According to HSE06, the (11-20) surface of VNiGa [P-6m2] (6.1 Å film) has a workfunction of 4.67 eV.
According to HISS, Hf₂PtNiSi₂ [R3m] has a second-order elastic constant C33 of 317.3 GPa, a second-order elastic constant C44 of 86.88 GPa, a VRH Poisson's ratio of 0.281, a v_L (polycrystal) of 5.246 km/s, a speed of sound (shear waves, polycrystal) of 2.893 km/s and a Debye temperature from elastic constants of 372.2 K.
According to MGGAC, Nb₅Cr₄Fe(101) [P4/mmm] (12.0 Å film) has a net magnetization of 0.60 μB per atom.
According to PBEsol, Cu_Pt (next to 3 Mg, 5 Pd and 4 Pt) in Mg₂Pt₃Pd₂ [C2/m] (1 in 12) has a D(E) averaged from about 0.4 eV below to about 0.4 eV above E_F of 0.571 states/eV per atom.
According to optPBE-vdW, BaPbVO₄ [Cmcm] has a net magnetization of 0.12 μB per atom.
At the r²SCAN level, NiCu2Si [Fmmm] shows a cell parameter a of 4.866 Å, a unit cell dimension b of 4.869 Å, a unit cell dimension c of 7.528 Å, a crystallographic density D_x of 7.965 g cm⁻³, an avg. NN distance r_NN of 2.433 Å and a mean nearest-neighbour (NN) distance of nickel for a coordination number of 12 of 2.511 Å.
According to PBEsol, neutral V_F (site 4 of 6) in Ag₃SbF₁₂ [P-1] (32-atom cell, from the pure elements) has an energy of formation of 1.79 eV.
At the HSE06 level, a two-dimensional crystal of SnGeSe₄ shows a calculated largest gap near E_F of 1.016 eV and a calculated E_gap (HOMO-LUMO) of 1.016 eV.